First-principles data

Formula, Symmetry, Case, Theory, Remark, Result
InSbTe3, -, "freestanding sheet, biaxially strained in plane by +3.2%", MS2, doubtful, valence band maximum below the vacuum level 5.6 eV
GeO8Si3, Immm, (001) plane strained biaxially by +0.75%, GW (G0W0 from PBEsol), -, theoretical band gap E_g 6.4 eV
CoGeNiSi, P2_1/m, (010) plane strained biaxially by +2%, revPBE, -, mean atomic volume 13 Å3/atom
MoTe4Ti, P4/mmm, (001) plane strained biaxially by -1.5%, vdW-DF-cx, -, magnetic moment 0.3 Bohr magnetons per atom
O6ScY3, R3, -, SevenNet-l3i5 (machine-learned potential), -, formation energy from the elements -3.5 eV atom⁻¹
SnSi5, P3m1, -, DFT-PBE, -, formation energy from the elements 0.1 eV atom⁻¹
C3Ge2Si5, R3m, -, PET-OMAD-S (machine-learned potential), -, mean atomic volume 14 Å3/atom
N6Nb3Ta2Ti, P3m1, (0001) plane strained biaxially by +0.8%, DFT-r2SCAN, -, ε_⊥ (normal to the (0001) plane) -0.253 %
AsBiK2S6Sn, P3, -, DFT-PBEsol, doubtful: it includes the strain energy of another functional's geometry, formation energy from the elements -0.6 eV atom⁻¹
O3TiV, R3c, (10-10) plane strained biaxially by +1%, DFT-r2SCAN, -, mean atomic volume 10 Å3/atom
Cl4Cs6O, R-3c, (0001) plane strained biaxially by +1%, PET-OMat-S+D3(BJ) (machine-learned potential), -, strain energy E_s 0.571 meV per atom; average in-plane stress (σ_xx + σ_yy)/2 (tensile > 0) 0.227 GPa
AgNi2Al3, P2/m, -, DFT-PBEsol, -, formation energy from the elements -0.4 eV atom⁻¹